Calculated properties

When the dilute limit of O doping in tantalum molybdenum carbide Ta₂MoC₃ in C2/m is calculated with r2SCAN meta-GGA, the solution energy of O on the C site is -3.39 eV, the C-site substitutional solution enthalpy of O at solute saturation is 0.47 eV and the O_C defect relaxation volume ΔV_rel is 2.3 Å^3.
When the dilute limit of O doping in vanadium carbide V₃C in Cmcm is calculated with r2SCAN meta-GGA, the solution energy of O on the C site is -3.35 eV, the C-site substitutional solution enthalpy of O at solute saturation is 1.56 eV and the O_C defect relaxation volume ΔV_rel is 1.7 Å^3.